Calculated properties

GGA-PBE run on SrPbZr2O6 (Pmm2) finished: ΔH_f = -3.0 eV atom⁻¹
PW91 run on Sr2HfSnO6 (P4/m) (remark: doubtful: it includes the strain energy of another functional's geometry) finished: ΔH_f = -2.9 eV atom⁻¹